Ta6PtGa (Pm-3) / DFT-r2SCAN / optical dielectric constant (real part, 633 nm): -2.6 / imaginary part of the dielectric function at 633 nm: 33